First-principles data

## tetragonal Ca1 N4 Na1 (space group I41/amd)
DFT-r2SCAN results
largest atomic magnetic moment: 0.15 μ_B
saturation magnetisation μ_0M_s: 0.00 T
magnitude of the spin polarisation P at the Fermi energy: 0.00 %
E(lowest non-FM order) − E(FM): -14 meV per magnetic atom

## YZrN2 (space group Fd-3m)
DFT-r2SCAN results
modulus of rigidity (G): 157 GPa
Young's modulus E: 380 GPa

## La2NiIrB2 (space group P21)
DFT-r2SCAN results
r2SCAN square-wire resistivity ρ (w = 8 nm, T = 300 K): 134.0 μΩ·cm

## Mn2GeO4 (space group Pbam)
r2SCAN+U results
ρ: 5.66 g/cm^3
energy above the lowest-energy combination of other phases: 17 meV per atom
expt.: density = 5.676 g/cm³ (δ, Sr2PbO4 type, X-ray density, quenched from high pressure, X-ray diffraction)

## Cu2Ti2GeO8 (space group C2/m)
r2SCAN+U results
bulk modulus B_0: 145 GPa

## monoclinic Ge1 O6 Ti1 W1 (space group Cc)
r2SCANh results
mean atomic volume: 12.4 A^3/atom

## triclinic Mg1 O7 Pd3 (space group P-1)
DFT-r2SCAN results
magnetic moment: 0.00 μB/atom

## tetragonal H4 Pt1 Sr1 (space group I4/mcm)
DD-RSH-CAM with spin-orbit coupling results
computed E_gap: 4.06 eV

## Ca2GeO4 (space group Pbca)
DFT-r2SCAN results
formation energy per atom: -2.71 eV/atom

## BaY2Be2As4 (space group R-3m), (10-17) surface
r2SCAN+rVV10 results
specific surface energy: 0.63 J/m²

## Er3Al5O12 garnet
PBE0 results
ρ: 6.48 g/cm^3
energy above the lowest-energy combination of other phases: -25 meV per atom
expt.: density = 6.4 g/cm³ (garnet, from lattice constants)

## baddeleyite titanium dioxide
r2SCANh, of the electrons alone, at long wavelengths results
linear birefringence: 0.117
refraction index: 2.514
expt.: TiO2 (phase not stated): size of the birefringence = 0.287 (single crystal), refractive index = 2.9 (at 488 nm, 298 K)